Task: estimate the MACE-MPA-0 (machine-learned potential) result for HfNi4 (No. 87).
Answer: V/N 13 Å³/atom

Q: What does PET-OMat-S (machine-learned potential) give for TiRu2RhAl2 (No. 99)?
A: The formation energy is -0.8 eV per atom.

Task: estimate the DFT (r2SCAN) result for Pb2MgS2Se (No. 164).
Answer: electron effective mass 0.29 mₑ

Q: What does hybrid DFT (HSE06) give for cadmium orthosilicate (Cd2SiO4) (No. 139) (remark: without LO-TO splitting)?
A: The highest Γ-point phonon frequency is 788 1/cm.

Task: estimate the PET-OMAD-S (machine-learned potential) result for AlB4N5 (I-4).
Answer: Voigt–Reuss–Hill shear modulus 253.8 GPa, Hill Young's modulus E_H 602.0 GPa, second-order elastic constant C11 613.4 GPa, second-order elastic constant C12 142.1 GPa, second-order elastic constant C13 192.2 GPa and second-order elastic constant C33 595.5 GPa

Q: What does QSGW give for ordered In0.25Al0.75N (No. 156) (under 8 GPa pressure)?
A: The calculated band gap is 3.6 eV.

Task: estimate the AM05 result for ordered In0.4Ga0.6As (No. 119) (remark: doubtful: it includes the strain energy of another functional's geometry).
Answer: formation energy -0.3 eV per atom

Task: estimate the hybrid DFT (HSE06) result for ZnPt2In (No. 25) (using the MgPt2In cell parameters).
Answer: calculated band gap 0.0 eV

Q: What does WC give for ErPtBi (F-43m) (remark: doubtful: the run may have ended in a false, metastable or unconverged electronic or spin state)?
A: The net magnetic moment μ is 0.9 μB/atom.

Q: What does optB88-vdW give for CrFe2Pd2 (I4/mmm) (at 4.5 GPa) (remark: doubtful)?
A: The density of electronic states g(E) within roughly 0.2 eV on either side of the Fermi level is 1.164 states/eV per atom, the near-E_F spin polarization is -11.68 % and the maximum local spin moment is 2.097 μB.

Task: estimate the r2SCAN+rVV10 result for L12 NbRu3 (-2.4% biaxial strain parallel to (111)).
Answer: V/N 14 Å³/atom

Q: What does HISS give for Ba2SrLa3Ca6 (No. 107)?
A: The V/N is 48 Å³/atom.

Task: estimate the PET-MAD-S 1.6 (machine-learned potential) result for SrSn2S3 (No. 164).
Answer: Voigt–Reuss–Hill shear modulus 30.80 GPa, Hill Young's modulus E_H 77.62 GPa, second-order elastic constant C11 92.29 GPa, second-order elastic constant C12 30.13 GPa, second-order elastic constant C13 39.17 GPa and second-order elastic constant C33 83.45 GPa

Task: estimate the hybrid DFT (HSE06) result for Sr2CrO2Cl2 (No. 139) (using the Sr2CoO2Cl2 cell parameters).
Answer: net magnetic moment μ 0.6 μB/atom

Task: estimate the DFT (PBEsol) result for ordered In0.2Al0.8P0.6As0.4 (No. 160).
Answer: wavenumber of the lowest-lying optical phonon at the Brillouin zone centre (negative if imaginary) 47.18 1/cm, direction-averaged optical dielectric constant 9.280, directionally averaged long-wavelength refractive index 3.046 and double refraction (n_e − n_o) 0.018

Q: What does hybrid DFT (HSE06) give for V5Pt (No. 65)?
A: The density of electronic states g(E) within roughly 0.2 eV on either side of the Fermi level is 0.423 states/eV per atom, the Voigt–Reuss–Hill shear modulus is 90.49 GPa, the Hill Young's modulus E_H is 241.1 GPa, the ν_H is 0.332, the polycrystalline longitudinal elastic wave velocity v_l is 6.177 km s⁻¹ and the aggregate shear-wave velocity V_S is 3.097 km s⁻¹.

Task: estimate the PET-MAD-S 1.6 (machine-learned potential) result for SnGe3RuP4 (No. 1).
Answer: formation energy -0.2 eV per atom

Task: estimate the DFT (r2SCAN) result for Y2PtZn (No. 38).
Answer: volumetric mass density 8.023 g/cm^3, average nearest-neighbour interatomic distance 2.855 angstrom, a 4.438 angstrom, lattice parameter b 3.830 angstrom, lattice parameter c 10.68 angstrom and mean bond length between the Zn site and its 9 nearest neighbours 2.947 angstrom

Q: What does GW (G0W0 from r2SCAN) give for Li2Tl2STe3 (C2) (+1% biaxial strain in the (001) plane, other dimensions held)?
A: The calculated E_g^dir is 1.513 eV.

Task: estimate the hybrid DFT (HSE06) result for TaVPt2 (P4/mmm).
Answer: density of electronic states g(E) within roughly 0.4 eV on either side of the Fermi level 0.388 states/eV per atom, Γ-point frequency of the computational cell's topmost phonon branch 250.6 1/cm and mixing energy relative to VPt and TaPt in the P4/mmm structure -38.87 meV atom⁻¹

Q: What does hybrid DFT (HSE06) give for ordered Ga0.75Al0.25As0.5Sb0.5 (No. 25)?
A: The calculated E_g^dir is 0.809 eV.

Task: estimate the hybrid DFT (HSE06) result for ordered Na2Se0.5S0.5 (No. 59) (2:2 superlattice).
Answer: calculated band gap 3.2 eV

Task: estimate the DFT (r2SCAN) result for TiIrRhCd (No. 216).
Answer: density of electronic states g(E) within roughly 0.2 eV on either side of the Fermi level 0.216 states/eV per atom and average Fermi velocity 4.028 10⁵ m/s

Task: estimate the DFT (PBEsol) result for YScAl2O6 (No. 148).
Answer: aggregate shear-wave velocity V_S 4.675 km s⁻¹ and Θ_D (elastic) 683.1 K